First-principles data

CaMn2AsN (Cmcm) by r2SCAN + SOC -> orbital moment μL of Mn for spins parallel to the a axis 0.008 μ_B, orbital magnetic moment of manganese with spins along the b axis 0.013 μ_B
AgScS2 (P-3m1) by r2SCAN + SOC (remark: The undoped crystal's own electrons and holes change the coefficient by 10 μV/K or more up to 10¹⁸ per cm³ at 900 K, and the second set's often at heavier doping and lower temperature too. Those values hang on the gap, and on giving electrons and holes the same relaxation time. r2SCAN usually makes a gap too narrow. HSE06 gives these bands a gap of 1.91 eV) -> Sa (undoped, 600 K) 21 μV K⁻¹, intrinsic c-axis thermopower at 600 K 440 μV K⁻¹
SrSc2Pt2 (I4/mmm) by r2SCAN -> principal EFG component Vzz at the Pt site -29.4 ×10²¹ V/m², (Vxx − Vyy)/Vzz at the Pt site 0.00
Na3Sc2IrO6 (C2/m) by r2SCAN -> principal EFG component Vzz at the Ir site -5.96 ×10²¹ V/m², (Vxx − Vyy)/Vzz at the Ir site 0.04